[SevenNet-0 (machine-learned potential)] PtAg2Cu3 (space group Pmmm), (110)-oriented surface, 8.8 Å film: surface energy per unit area = 1.0 J m-2
[LDA] Sc4IrNi2 (space group R-3m), (0001)-oriented surface, 14.4 Å film (remark: doubtful: it includes the strain energy of another functional's geometry): surface energy per unit area = 1.1 J m-2
[HSE06] HfGe2BiO8 (space group I-4m2), (100)-oriented surface, 10.2 Å film (remark: doubtful: it includes the strain energy of another functional's geometry): surface energy per unit area = 0.7 J m-2
[EAM (force field)] Ta2Mo5 (space group R-3m), (0001)-oriented surface, 12.8 Å film: surface energy per unit area = 2.6 J m-2